Computed values

Within HSE06 on r2SCAN geometries, an O atom (bonded to 1 Ga and 2 Zn; to 1 Ga and 3 Zn without the defect; 3.91 Å from the defect) at interstitial H (charge -1; as a hydroxyl; nearest metals Ga at 2.4 Å, Zn at 2.6 Å, Ga at 2.6 Å, In at 2.7 Å and In at 2.9 Å) in a-InGaZnO4 cooled at a rate of 3 × 10¹² K/s (remark: such values missed their lab check; a learned potential made the glass; metals trap two of the electrons, and in HSE06 such forms are almost never as stable as charge +1; includes a lasting rearrangement of the glass) is found to have a C_Q(¹⁷O) of 4.00 MHz.